Computed values

Calculations on SnBr2 (Pnma) (-1.5% uniaxial strain along [001]) with rev-vdW-DF2 (remark: doubtful) yield an orientationally averaged effective hole mass (harmonic average) of 0.794 m_e.
Calculations on Hf$_{2}$Ge (I4/mcm, No. 140) (+0.8% biaxial strain in the (110) plane) with DFT-HSE06 yield a volume per atom of 19.5 Å3/atom.